First-principles data

Crystal & Space group & Case & Functional & Distance from the Ta atom to its nearest neighbour, O (charge +5) [Å] & Distance from the Ta atom to its nearest neighbour, O (charge +4) [Å] & Distance from the Ta atom to its nearest neighbour, O (charge +3) [Å] & Distance from the Ta atom to its nearest neighbour, O (charge +2) [Å] & Distance from the Ta atom to its nearest neighbour, O (charge +1) [Å] & Distance from the Ta atom to its nearest neighbour, O (charge 0) [Å] \\
\hline
MgAl2O4 spinel & Fd-3m & interstitial Ta & DD-RSH-CAM & 1.89 & 1.97 & 2.03 & 2.12 & 1.87 & 1.88 \\